First-principles data

Q: What does r²SCAN on r²SCAN+rVV10 geometries give for 2H-phase WS₂ (P63/mmc) with 4.17% Tc-for-W substitution (dopant concentration 7.7×10²⁰ cm⁻³) (bulk vdW solid, neutral dopant array, undoped-host lattice parameters from r2SCAN+rVV10, site point group mm2, SOC off) (remark: not checked against measurements; another form is close in energy, and other methods may prefer it)?
A: The spin magnetic moment per dopant atom is 0.99 Bohr magnetons, the local magnetic moment of Tc is 0.46 Bohr magnetons and the moment carried by the atoms neighbouring technetium is 0.11 Bohr magnetons.

Task: estimate the RPBE//rev-vdW-DF2 result for the dissociation step *Al(CH₃)ClF → *AlClF + *CH₃ on the (110) facet of RuAl terminated by both Al and Ru (remark: this method puts whole depositions too far uphill).
Answer: ΔE of reaction with adsorbates at infinite separation 0.04 eV

Q: What does HSE06 on r²SCAN geometries give for an O atom (bonded to 1 In and 3 Zn; 2.98 Å from the defect) at an O vacancy (charge +2; the missing O was bonded to 4 In; nearest metals In at 2.2 Å, In at 2.3 Å, In at 2.4 Å, In at 2.8 Å and Zn at 3.2 Å) in a-InZnO (In:Zn = 1:1) (remark: such values missed their lab check; a learned potential made the glass)?
A: The ¹⁷O quadrupole coupling constant (C_Q) is -1.07 MHz.

Q: What does harmonic transition-state theory on RPBE//rev-vdW-DF2 give for the reaction SiH2I2* → SiH2I* + I* on Si-terminated CoSi2(111) precovered with 9.0 Cl per nm² (1.12 nm² cell) (remark: the surface itself rearranges; may include a further rebuilding of the surface; only an estimate, as no saddle converged; the reactant is unbound in this method, so this means little)?
A: The log10 of the forward rate coefficient in s⁻¹ at 200 °C is -24.2, the log10 of the forward rate coefficient in s⁻¹ at 300 °C is -17.8 and the log10 of the forward rate coefficient in s⁻¹ at 400 °C is -13.4.